{"formula": "Pb2NbRuO6", "sg": "P4/mmm", "case": "-2.25% biaxial strain in the (001) plane", "xc": "DFT (LDA)", "magnetic moment [μB per atom]": 0.1}
{"formula": "WHf3O8", "sg": "P2/m", "case": "with the lattice vectors of WRu3O8", "xc": "WC", "density of states within about 0.4 eV of the Fermi level [states/eV per atom]": 0.386}
{"formula": "MgSiAs2O8", "sg": "Amm2", "xc": "DFT-PBEsol", "formation energy [eV per atom]": -1.7}
{"formula": "rhombohedral BaTiO3", "case": "under biaxial strain of +4.5% in the (0001) plane", "xc": "DFT-PBE", "calculated band gap [eV]": 2.6, "experimental value": "unstrained BaTiO3 (tetragonal, P4mm): band gap = 3.3 eV"}
{"formula": "zeta-FeZn13", "case": "under biaxial strain of -0.8% in the (001) plane", "xc": "DFT-r2SCAN", "density of states within about 0.4 eV of the Fermi level [states/eV per atom]": 0.266}
{"formula": "In3GaTe3Se", "sg": "Immm", "case": "uniaxial [100] strain of +2.4%, laterally clamped", "xc": "PET-OMAD-S (machine-learned potential)", "energy relative to the unstrained cell [meV/atom]": 3.441, "uniaxial stress, positive in tension [GPa]": 1.587}
{"formula": "CoCu3Al3", "sg": "R3m", "xc": "EAM (force field)", "remark": "doubtful: it relaxed to a cell whose proportions differ from the given one's by over 8%; without LO-TO splitting", "highest zone-center phonon [cm⁻¹]": 290}
{"formula": "AgAl5S8", "sg": "F-43m", "case": "at a pressure of 6 GPa", "xc": "optB88-vdW", "electron effective mass [electron masses]": 0.25}
{"formula": "TaMo3Te8", "sg": "P-6m2", "xc": "DFT-r2SCAN", "remark": "doubtful", "density of states within about 0.4 eV of the Fermi level [states/eV per atom]": 0.228}
{"formula": "ZrTa2Ge2Si4", "sg": "C2", "xc": "DFT (LDA)", "density of states within about 0.2 eV of the Fermi level [states/eV per atom]": 0.232}
{"formula": "Li2SnBr4Cl2", "sg": "I4/mmm", "xc": "MACE-MPA-0 (machine-learned potential)", "formation energy [eV per atom]": -1.1}
{"formula": "CsLuSn2O6", "sg": "I-42m", "xc": "SevenNet-l3i5 (machine-learned potential)", "remark": "without LO-TO splitting", "highest zone-center phonon [cm⁻¹]": 638}
{"formula": "cubic Ti3Sb", "xc": "DFT-PBEsol", "density of states within about 0.2 eV of the Fermi level [states/eV per atom]": 1.638}
{"formula": "Ga2PSb", "sg": "P3m1", "xc": "r²SCAN+D4", "volume [Å³ per atom]": 24}
{"formula": "NiAgSn8", "sg": "C222", "xc": "vdW-DF-cx", "density of states within about 0.2 eV of the Fermi level [states/eV per atom]": 0.424}
{"formula": "HfTi2C3", "sg": "C2/m", "case": "-2% uniaxial strain along [100]", "xc": "DFT-PBE", "lattice constant a [Å]": 10.22, "lattice constant b [Å]": 3.169, "lattice constant c [Å]": 8.905, "density [g/cm³]": 7.856, "mean distance to the nearest neighbour [Å]": 2.182, "shortest distance from Ti to its first shell of neighbours [Å]": 2.144}